First-principles data

the MgGeP2(001) [I-42d]/AlGaAs2(001) [P-4m2] [zincblende (100)] interface was studied in r2SCAN+rVV10 (remark: not checked against measurements), where its VBO (MgGeP2 relative to AlGaAs2) equals -0.37 eV and its CBO (MgGeP2 relative to AlGaAs2) equals -0.06 eV.
Within r2SCAN+rVV10, RuAl(111) [Pm-3m] covered by YCo5(0001) [P6/mmm] is found to have an ideal work of separation (W_sep) of 4.82 J/m2, a shortest distance across the interface of 2.38 Å and a contact potential difference Φ(YCo5) − Φ(RuAl) of 0.04 eV.
Within r2SCAN with HSE06 band edges, the interface between Ti5Si3 and Si(111), with interfacial C (remark: this method failed its lab check) is found to have an n-type SBH of 0.44 eV and a p-type SBH of 0.68 eV.
P4/mmm CoPt(001) on P-421m BaSe3(001) was studied in r2SCAN+rVV10, where its shortest distance across the interface equals 2.31 Å and its interface dipole equals -0.25 eV.
I4/mmm TiAl3(112) on Ia-3 Y2O3(110) was studied in r2SCAN+rVV10, where its shortest distance across the interface equals 1.85 Å and its interface dipole equals 2.20 eV.
GaP(110) [F-43m] covered by HfW2(110) [Fd-3m] was studied in r2SCAN+rVV10, where its shortest distance across the interface equals 2.38 Å and its interface dipole equals -0.97 eV.
the CuGaTe2(110) [I-42d]/CuAlTe2(110) [I-42d] interface was studied in r2SCAN+rVV10, where its VBO (CuGaTe2 relative to CuAlTe2) equals 0.22 eV.
ZnS(10-10) [P63mc] [4H polytype] covered by LaCu2(10-10) [P6/mmm] was studied in r2SCAN+rVV10, where its shortest distance across the interface equals 2.58 Å and its interface dipole equals -1.74 eV.